DFT results

According to DFT-HSE06, Ni4InSb (F-43m) has a theoretical band gap of 0.00 eV.

At the DFT-r2SCAN level, TaMoIr4Co2 (C2, no. 5) (superlattice with 2/2 periodicity) shows a theoretical band gap of 0.00 eV.

According to DFT-PBEsol, ordered Co3Al0.5Ga0.5 (P4/mmm, no. 123) (superlattice with 1/1 periodicity) has a theoretical band gap of 0.00 eV.

At the r2SCAN+D3(BJ) level, a free-standing 2D crystal of NiO2 (bilayer, one layer rotated by 180°, O directly above O) shows a theoretical band gap of 1.64 eV.

According to DFT (LDA), HfZrTiRuN4 (P2/m, no. 10) (superlattice with 1/1 periodicity) has a theoretical band gap of 0.00 eV.

At the DFT (LDA) level, Al2SSe2 (I41md, no. 109) shows a theoretical band gap of 2.42 eV.

At the HISS+SOC level, VMo2 (P-3m1, no. 164) shows a theoretical band gap of 0.00 eV.

According to DFT-HSE06, WMnO4 (Cmcm) (remark: not the ground state) has a theoretical band gap of 3.74 eV.